DFT results

When a neutral vacancy on the oxygen sublattice (V_O) in SnTiO₄ in Cm (lattice site 2a (0.91 0 0.19), μ_O at the O-rich limit) is calculated with r2SCAN, the formation energy before relaxation is 5.48 eV and the net magnetic moment change Δμ is 0.0 μB.